DFT results

Ga2B5N6As [Cm] | r2SCAN meta-GGA | calculated widest gap near the Fermi level: 0.642 eV | calculated gap between filled and empty levels: 0.642 eV